Lu4Te3S3 (Pm) was studied in PBEsol+D3(BJ) (remark: doubtful: it includes the strain energy of another functional's geometry), where its energy of mixing from Lu2Te3 and Lu2S3 in the P21/m structure equals 27.15 meV/atom.
Within r2SCAN+D3(BJ), Sr2ZnTe2F2 (P-4m2) (remark: doubtful) is found to have a hole mass (harmonic mean over directions) of 0.819 m_e.
Within r2SCAN, Ba2CaTe3 (P-3m1) is found to have a lattice constant a of 4.828 Å, a lattice constant c of 11.87 Å, a density of 4.832 g/cm³ and a mean distance to the nearest neighbour of 3.385 Å.
Within r2SCAN, Mg2Cd2HgSeTe4 (Cm) is found to have a formation energy of -0.72 eV per atom.
Within MACE-MPA-0 (machine-learned potential), CsLiOsO4 (I-4) is found to have a lowest optical phonon at the zone centre (negative if imaginary) of 64.66 cm⁻¹.
RbLiBr2 (Immm) (-0.75% uniaxial strain along [100]) was studied in r2SCAN, where its lattice constant a equals 4.271 Å, its lattice constant b equals 7.532 Å, its lattice constant c equals 15.63 Å, its density equals 3.332 g/cm³, its mean distance to the nearest neighbour equals 2.753 Å and its shortest distance from Br to its first shell of neighbours equals 2.503 Å.
Within r2SCAN, BaZnO2 (Cmcm) is found to have a lattice constant a of 3.479 Å, a lattice constant b of 11.99 Å, a lattice constant c of 5.954 Å, a density of 6.277 g/cm³, a mean distance to the nearest neighbour of 2.175 Å and a shortest distance from O to its first shell of neighbours of 1.972 Å.
MgCdSn2P4 (I-4) was studied in r2SCAN+D3(BJ)-ATM, where its static dielectric constant equals 11.7.
Within HSE06, GaSnIO6 (P312) is found to have a calculated smallest direct gap of 2.328 eV.
Within r2SCAN, CdCu2GeTeSe3 (Cm) is found to have a formation energy of -0.36 eV per atom.
ZnSiAs2 (R3m) (-2% biaxial strain in the (11-20) plane) was studied in HSE12, where its volume equals 21.3 Å³ per atom.
Be2SnGeP4 (I-4) was studied in PET-OMAD-S (machine-learned potential), where its volume equals 18.4 Å³ per atom.